DFT results

LaPdCuGa2 (I-4m2) by r²SCAN → EFG tensor eigenvalue V_zz for Ga 2.14 ×10²¹ V/m², (V_xx − V_yy)/V_zz at the Ga site 0.21, Ga quadrupolar coupling magnitude 8.87 MHz, highest nuclear quadrupole resonance frequency of gallium 4.47 MHz
Ba2RhIrGa6 (C2/m) by r²SCAN → EFG tensor eigenvalue V_zz for Ba 4.72 ×10²¹ V/m², (V_xx − V_yy)/V_zz at the Ba site 0.67, Ba quadrupolar coupling magnitude 26.9 MHz, highest nuclear quadrupole resonance frequency of barium 14.4 MHz, EFG tensor eigenvalue V_zz for Rh -5.76 ×10²¹ V/m², (V_xx − V_yy)/V_zz at the Rh site 0.67